PBEsol on HSE06 geometries predicts that an O vacancy with added 2 F (charge 0; 0.8 Å into the amorphous HfO2 from the interface; nearest its centre are F at 0.9 Å, F at 1.3 Å and Hf at 1.8 Å) in a stack of a-HfO2/a-SiO2 stack (remark: atoms' shifts narrowly missed their lab check; one small model of the interface; includes a wider rearrangement of the stack) has a defect-induced initial-state Hf 4f core-level shift for one atom 1.8 Å from the defect center of 0.51 eV, a defect-induced initial-state Hf 4f core-level shift for one atom 2.5 Å from the defect center of -0.17 eV, a defect-induced initial-state O 1s core-level shift for one atom 2.6 Å from the defect center of -0.26 eV, a defect-induced chemical shift of the oxygen 1s binding energy (initial state, one atom, 3rd highest value among 3 environments at 2.9 Å from the defect centre) of -0.31 eV, a defect-induced ΔE_B(O 1s) (initial state, one atom 2.9 Å from the defect center, 2nd highest of 3 distinct values there) of 0.02 eV and an initial-state O 1s core-level shift (CLS) in binding energy due to the defect for a single atom at 2.9 Å from its centre (highest in value of 3 inequivalent sites there) of 0.24 eV.

PBEsol on HSE06 geometries gives interstitial H (charge +1; 4.6 Å into the amorphous Hf0.5Zr0.5O2 from the interface; nearest its centre are H at 0.0 Å, O at 1.0 Å and O at 2.2 Å) in a stack of a-Hf0.5Zr0.5O2/a-SiO2 stack (remark: atoms' shifts narrowly missed their lab check; one small model of the interface) a change in Hf 4f binding energy on introducing the defect (initial-state model, single atom, higher in value of 2 kinds of site 2.7 Å from the defect centre) of 0.40 eV, a defect-induced initial-state O 1s core-level shift for one atom 2.8 Å from the defect center of 0.18 eV, a defect-induced initial-state Hf 4f core-level shift for one atom 2.8 Å from the defect center of 0.25 eV, a defect-induced initial-state O 1s core-level shift for one atom 3.0 Å from the defect center of 0.13 eV, a defect-induced Zr 3d core-level binding energy shift (initial-state approximation, mean of 2 atoms at 3.1 Å from the defect centre) of 0.17 eV and a defect-induced initial-state O 1s core-level shift for one atom 3.1 Å from the defect center of 0.15 eV.

PBEsol on r2SCAN geometries predicts that an O vacancy (2.1 Å into the monoclinic HfO2(001) from the electrode's outer plane; nearest its centre are Hf at 1.8 Å, Ta at 2.2 Å and Hf at 2.2 Å) in a stack of monoclinic HfO2(001) sandwiched between TaC(001) electrodes (remark: atoms' shifts narrowly missed their lab check; one small model of the interface; the stack has a lower, rebuilt form; atoms move off their sites) has a defect-induced initial-state Hf 4f core-level shift for one atom 1.8 Å from the defect center of -0.17 eV, a defect-induced initial-state Ta 4f core-level shift for one atom 2.2 Å from the defect center of -0.12 eV, a defect-induced initial-state Hf 4f core-level shift for one atom 2.2 Å from the defect center of 0.26 eV, a defect-induced initial-state O 1s core-level shift for one atom 2.3 Å from the defect center of -0.50 eV, a defect-induced initial-state O 1s core-level shift for one atom 2.4 Å from the defect center of 0.15 eV and a defect-induced initial-state O 1s core-level shift for one atom 2.6 Å from the defect center of 0.65 eV.

PBEsol on HSE06+D3(BJ) geometries gives an O dangling bond (backed by one Hf) with Cl in place of the O (charge 0; 1.2 Å into the amorphous HfO2 from the interface; nearest its centre are Cl at 0.0 Å, Hf at 2.4 Å and O at 3.0 Å) in a stack of 1L WSe2 covered by amorphous HfO2 (remark: atoms' shifts narrowly missed their lab check; one small model of the interface) a defect-induced initial-state Hf 4f core-level shift for one atom 2.4 Å from the defect center of 0.40 eV, a defect-induced chemical shift of the oxygen 1s binding energy (initial state, one atom, lower-valued of 2 environments at 3.0 Å from the defect centre) of -0.21 eV, a change in O 1s binding energy on introducing the defect (initial-state model, single atom, higher in value of 2 kinds of site 3.0 Å from the defect centre) of 0.09 eV, a defect-induced initial-state Se 3d core-level shift for one atom 3.2 Å from the defect center of -0.04 eV, a defect-induced initial-state O 1s core-level shift for one atom 3.2 Å from the defect center of -0.05 eV and a defect-induced initial-state Se 3d core-level shift for one atom 3.3 Å from the defect center of -0.01 eV.

PBEsol on r2SCAN geometries predicts that interstitial O (4.1 Å into the monoclinic HfO2(010) from the electrode's outer plane; nearest its centre are O at 0.0 Å, Hf at 1.9 Å and Hf at 2.0 Å) in a stack of m-HfO2(010) with TiN(001) top and bottom electrodes (remark: atoms' shifts narrowly missed their lab check; one small model of the interface; the stack has a lower, rebuilt form; includes a wider rearrangement of the stack; atoms move off their sites) has a defect-induced initial-state Hf 4f core-level shift for one atom 1.9 Å from the defect center of -0.76 eV, a defect-induced initial-state Hf 4f core-level shift for one atom 2.0 Å from the defect center of 0.14 eV, a defect-induced initial-state O 1s core-level shift for one atom 2.5 Å from the defect center of -0.04 eV, a defect-induced initial-state O 1s core-level shift for one atom 2.6 Å from the defect center of -0.54 eV, a defect-induced chemical shift of the oxygen 1s binding energy (initial state, one atom, 3rd highest value among 3 environments at 2.8 Å from the defect centre) of -0.49 eV and a defect-induced ΔE_B(O 1s) (initial state, one atom 2.8 Å from the defect center, 2nd highest of 3 distinct values there) of -0.41 eV.

PBEsol on r2SCAN geometries predicts that an O vacancy (3.9 Å into the orthorhombic Hf0.5Zr0.5O2 from the electrode's outer plane that the polarization points towards; nearest its centre are Hf at 1.9 Å, Zr at 2.0 Å and Hf at 2.1 Å) in a stack of TiN(111)/orthorhombic Hf0.5Zr0.5O2/TiN(111) stack with 5.6 additional O atoms per nm² (remark: atoms' shifts narrowly missed their lab check; one small model of the interface; the oxide has a head-to-head domain wall) has a defect-induced initial-state Hf 4f core-level shift for one atom 1.9 Å from the defect center of 0.03 eV, a defect-induced initial-state Zr 3d core-level shift for one atom 2.0 Å from the defect center of -0.21 eV, a defect-induced initial-state Hf 4f core-level shift for one atom 2.1 Å from the defect center of -0.33 eV, a defect-induced initial-state O 1s core-level shift for one atom 2.3 Å from the defect center of 0.21 eV, a defect-induced chemical shift of the oxygen 1s binding energy (initial state, one atom, lower-valued of 2 environments at 2.5 Å from the defect centre) of 0.06 eV and a change in O 1s binding energy on introducing the defect (initial-state model, single atom, higher in value of 2 kinds of site 2.5 Å from the defect centre) of 0.31 eV.

PBEsol on r2SCAN geometries gives an O vacancy (4.3 Å into the monoclinic HfO2(010) from the electrode's outer plane; nearest its centre are Hf at 2.1 Å, Hf at 2.2 Å and Hf at 2.2 Å) in a stack of monoclinic-phase HfO2(010) capacitor with Mo(110) electrodes and 5.6 excess O atoms per nm² (remark: atoms' shifts narrowly missed their lab check; one small model of the interface; a lower structure may be missing) a defect-induced initial-state Hf 4f core-level shift for one atom 2.1 Å from the defect center of 0.01 eV, a defect-induced chemical shift of the hafnium 4f binding energy (initial state, one atom, 3rd highest value among 3 environments at 2.2 Å from the defect centre) of -0.31 eV, a defect-induced ΔE_B(Hf 4f) (initial state, one atom 2.2 Å from the defect center, 2nd highest of 3 distinct values there) of -0.25 eV, an initial-state Hf 4f core-level shift (CLS) in binding energy due to the defect for a single atom at 2.2 Å from its centre (highest in value of 3 inequivalent sites there) of -0.16 eV, a defect-induced chemical shift of the oxygen 1s binding energy (initial state, one atom, lower-valued of 2 environments at 2.4 Å from the defect centre) of 0.03 eV and a change in O 1s binding energy on introducing the defect (initial-state model, single atom, higher in value of 2 kinds of site 2.4 Å from the defect centre) of 0.24 eV.